First-principles data

Q: What does HSE give for a neutral Mg interstitial in MgYSn2 in I-42m (32-atom cell)?
A: The density of states within about 0.4 eV of the Fermi level is 0.241 states/eV per atom.